Calculated properties

Task: estimate the DFT-PBEsol result for CrMnAsP (space group #4) (m/n superlattice, m = 2, n = 2).
Answer: average distance from As to its 8 nearest neighbors 2.532 Å and average distance from P to its 8 nearest neighbors 2.416 Å